amorphous Si<sub>3</sub>N<sub>4</sub> with 4.3×10¹⁴ cm⁻² NH<sub>2</sub> and 4.3×10¹⁴ cm⁻² NH, reaction Mo(cht)(CO)3 → Mo(cht)(CO)2* + CO (Mo(cht)(CO)3 = tricarbonyl(cycloheptatriene)molybdenum) at a full inhibitor layer of butanal (bound by butanal → C4H8O*; 0.9 per nm²), slab cell with a surface area of 1.16 nm²
functional: r2SCAN+rVV10
remark: an unconfirmed saddle; one patch of a glass that a learned potential made; the slab has a lower form
Bader charge on the reacting N atom in the transition state: -1.54 e
Bader charge on the reacting Mo atom in the transition state: 1.43 e
Bader charge on the reacting C atom in the transition state: 1.00 e